DFT results

At the rev-vdW-DF2 level, cyclo[CCCH2CH2CCH(O)CH2CH2](ads) on Ir(211) shows a shortest bond from adsorbate O to surface Ir of 1.95 Å, a shortest bond from adsorbate C to surface Ir of 2.06 Å, a O-C bond length within the adsorbate of 1.43 Å and a longest C-C bond length within the adsorbate of 1.56 Å.